DFT results

According to DFT (r2SCAN), orthorhombic Cs$_3$AsO$_4$ (caesium arsenate) in Imm2, No. 44 has a theoretical band gap E$_g$ of 4.09 eV.
At the derived from perturbation theory for the dielectric response (r2SCAN) level, orthorhombic WZr$_2$O$_6$F$_2$ in Cmm2, No. 35 shows a highest principal index of refraction of 2.26 and a maximum principal-axis Born charge Z* for Zr of 7.34 e.
According to PBEsol, of the electrons alone, at long wavelengths, orthorhombic RbCdScSe$_3$ (rubidium cadmium scandium selenide) in Cmcm, No. 63 has an optical index n of 2.571 and a double refraction of 0.590.
At the DFT (r2SCAN) level, hexagonal intermetallic Sc$_6$OsBi$_2$ in P-62m, No. 189 shows a magnetic moment per atom of 0.00 μ_B/atom.
According to r2SCAN with independent particles and HSE06's gap, at long wavelengths, rhombohedral KLuO$_2$ (potassium lutetium oxide) in R-3m, No. 166 (gap: HSE06, wavelength: 589, thickness: 500) has a static refractive index in the independent-particle approximation of 1.83 and a long-wavelength birefringence in the independent-particle approximation of 0.065.
According to r2SCAN, for the best-conducting or the mean polarisation, tetragonal ZrSiS (zirconium silicon sulfide) in P4/nmm, No. 129 has an energy of the first plasmon for the polarisation of highest conductivity or averaged over polarisations of 19.93 eV.
At the DFT-PBE level, orthorhombic LiNiSi$_2$ (lithium nickel silicide) in Cmcm, No. 63 shows a calculated density of 3.87 g/cm^3, an energy relative to the most stable decomposition products of -49 meV atom⁻¹, an atomization energy per atom of 4.28 eV per atom and a density of states at the Fermi level of 0.22 per eV per atom.
At the a symmetry test for polarity (on r2SCAN+rVV10's structure) level, rhombohedral Ge$_7$Sb$_2$Se$_{10}$ in R-3m, No. 166 shows a theoretical polarization switching field of 0.0 MV/cm.
At the r2SCAN+rVV10 level, monoclinic Cd$_2$Cl$_3$ (cadmium chloride) in C2/m, No. 12 shows a volume per atom of 27.7 A^3/atom.
According to hybrid DFT (HSE06), rhombohedral Cs$_3$SbTe$_3$ in R3m, No. 160 has a theoretical band gap E$_g$ of 1.88 eV.
At the DFT (r2SCAN) level, rhombohedral CaTaN$_2$ (calcium tantalum nitride) in R-3m, No. 166 shows a calculated density of 8.61 g/cm^3, an energy relative to the most stable decomposition products of 14 meV atom⁻¹, an atomization energy per atom of 6.32 eV per atom and a density of states at the Fermi level of 0.31 per eV per atom.
According to a learned potential, on a structure that the potential relaxed and DFT didn't, cubic intermetallic Y$_2$RhAu in Fm-3m, No. 225 has a MLIP-relaxed volume (no DFT relaxation) of 21.02 A^3/atom, an energy of formation ΔE$_f$ from a machine-learned interatomic potential at the geometry optimized with that potential rather than DFT of -0.847 eV per atom and a machine-learned force field energy above the hull of competing phases (MLFF-optimised geometry, not optimised by DFT) of 43 meV atom⁻¹.
At the DFT (r2SCAN) level, rhombohedral BePbGeO$_4$ in R3, No. 146 (remark: without LO-TO splitting) shows a highest Γ-point phonon frequency of 883 1/cm.
According to DFT-PBE, hexagonal YGe$_2$ (yttrium germanide) in P6/mmm, No. 191 has a current spin polarization P (majority minus minority) of 0.0 %.
At the DD-r2SCANH with spin-orbit coupling level, LiTaSi2O7 in P21 shows a smallest vertical gap relative to the band gap E$_g$, both from DD-r2SCANH of 0.06 eV.
At the anisotropic Eliashberg theory in PBEsol level, tetragonal intermetallic LiPbSn$_2$ in P4/mmm, No. 123 shows a T$_c$ (aniso. Eliashberg) of 3.4 K.
At the r2SCAN+rVV10 level, tetragonal BaCaAs (barium calcium arsenide) in I4/mmm, No. 139 shows a calculated density of 4.36 g/cm^3, an atomization energy per atom of 3.68 eV per atom and a density of states at the Fermi level of 0.226 per eV per atom.
At the r2SCAN, intrinsic part, bands filled at 300 K level, rhombohedral intermetallic BaPb$_2$Bi$_2$ in R-3m, No. 166 shows a spin-Hall conductivity (SHC) at the r²SCAN level of 42 ħ/e S/cm and a r2SCAN spin Hall conductivity with spin polarization parallel to the spin current of 76 ħ/e S/cm.
At the PBEsol, Reuss's bound at 300 K level, hexagonal Zr$_5$Sn$_3$B (zirconium tin boride) in P6$_3$/mcm, No. 193 shows a Reuss-averaged bulk modulus at 300 K (PBEsol) of 116.9 GPa.
At the r2SCAN+rVV10 level, tetragonal ordered RbIn$_{0.5}$Al$_{0.5}$As$_2$ in P4$_2$/m, No. 84 shows a principal component of the electric field gradient at the arsenic nucleus of 24.51 10²¹ V/m², an EFG asymmetry parameter η at As of 0.37, a nuclear quadrupole resonance frequency of arsenic-75 of 94.3 MHz and an arsenic-75 nuclear quadrupole coupling of 184.34 MHz.
According to DFT (r2SCAN), orthorhombic intermetallic Li$_2$MgIn$_3$ in Pmma, No. 51 has a formation energy per atom of -0.28 eV per atom.
According to r2SCAN+rVV10, orthorhombic HOF in P2$_1$2$_1$2$_1$, No. 19 has a magnetic moment per atom of 0.00 μ_B/atom.
At the r2SCAN+D4 level, trigonal CdLuCCl in P-3m1, No. 164 shows a theoretical E$_P$ at the smallest direct gap of 0.22 eV and a theoretical optical absorption edge minus bandgap of 0.15 eV.
At the DFT (r2SCAN) level, rhombohedral Pb$_4$AsSe$_3$ in R-3m, No. 166 shows a magnetic moment per atom of 0.00 μ_B/atom.